formula	symmetry	case	functional	remark	result
TiSmO2S	P4/mmm	-	MACE-MPA-0 (machine-learned potential)	-	frequency of the lowest Γ-point optical mode (negative values denote imaginary frequencies) -192.9 cm⁻¹
Cd2Ni3Fe3C2	P4mm	-	PET-OMat-S (machine-learned potential)	-	frequency of the lowest Γ-point optical mode (negative values denote imaginary frequencies) 94.84 cm⁻¹
CdMgSSe	P3m1	+2.4% uniaxial strain along [11-20]	PBEsol	-	frequency of the lowest Γ-point optical mode (negative values denote imaginary frequencies) 47.15 cm⁻¹; mean electronic dielectric constant ε_∞ 5.449; static refractive index n(0) averaged over directions 2.334
MnBr2	P-3m1	-	rev-vdW-DF2	not the ground state	frequency of the lowest Γ-point optical mode (negative values denote imaginary frequencies) 86.02 cm⁻¹
trigonal Te	-	+1.6% biaxial strain in the (0001) plane, other dimensions held	r2SCAN+D3(BJ)	-	frequency of the lowest Γ-point optical mode (negative values denote imaginary frequencies) 84.64 cm⁻¹
PbSiC2	P3m1	-	PET-MAD-S 1.6 (machine-learned potential)	-	frequency of the lowest Γ-point optical mode (negative values denote imaginary frequencies) 53.07 cm⁻¹
WMoSe4	P-6m2	-	PBE+D3(BJ)	-	frequency of the lowest Γ-point optical mode (negative values denote imaginary frequencies) 28.51 cm⁻¹; mean electronic dielectric constant ε_∞ 13.73; static refractive index n(0) averaged over directions 3.706
Zn2AsH	P4/mmm	-	PBE	-	frequency of the lowest Γ-point optical mode (negative values denote imaginary frequencies) -28.29 cm⁻¹